DFT results

NaNi2F6 (C2) by r²SCAN+rVV10 → net spin moment 0.00 μB per atom
C3S2Cl4 (Cmcm) by r²SCAN+rVV10 → net spin moment 0.00 μB per atom
CrOs4 (P63/mmc) by DFT-r2SCAN → net spin moment 0.00 μB per atom
CeEuAl2O6 (P4/mmm) by DFT-PBE → net spin moment 0.70 μB per atom
Ti2FeCu2 (I4/mmm) by DFT-r2SCAN → net spin moment 0.04 μB per atom
KHf3Te6 (P-31m) by r²SCAN+rVV10 → net spin moment 0.00 μB per atom
Ti3Te4 (C2/m) by DFT-PBE → net spin moment 0.00 μB per atom
Sn2Se3 (Cmcm) by DFT-PBE → net spin moment 0.00 μB per atom
Ca2Co3Zn14 (R-3m) by DFT-r2SCAN → net spin moment 0.22 μB per atom
Ba2CdO2S (R3m) by r²SCAN+rVV10 → net spin moment 0.00 μB per atom
SrMnO2 (Pnma) by r²SCAN+U → net spin moment 0.00 μB per atom
Li3RhO3 (P1) by DFT-r2SCAN → net spin moment 0.00 μB per atom
clinopyroxene MgGeO3 (C2/c) by DFT-r2SCAN → net spin moment 0.00 μB per atom
BaRh3B2 (P6/mmm) by DFT-r2SCAN → net spin moment 0.00 μB per atom
Pd2OF2 (I41/amd) by DFT-r2SCAN → net spin moment 0.00 μB per atom
MnP-type RuP by DFT-r2SCAN → net spin moment 0.00 μB per atom